HfO2 (hafnium dioxide) (No. 29), yttrium–titanium complex (Y_Hf–Ti_Hf), charge 0, spin 1/2, about C1 symmetry, nucleus: Ti with 7 O at 1.88 to 2.29 Å, part of the defect, 2.15 Å from the atom with the most spin | r²SCAN on HSE06 geometries (remark: transition-metal guests' couplings missed their lab check; a lower, rearranged state exists; the electron may be partly the host's own; the orbital term is left out, and may be large; in a test radical the isotropic part was over 25% off the all-electron value) | dipolar hyperfine constant T for ⁴⁷Ti (A∥ = a_iso + 2T) -0.17 MHz